Computed values

When AgHg₂RhF₈ (space group P2/m) is calculated with r2SCAN+rVV10, the energy offset between the first and second valence bands is 0.12 eV. When K₂Pt (space group Fm3̄m) is calculated with r2SCAN, the energy offset between the first and second valence bands is 0.00 eV.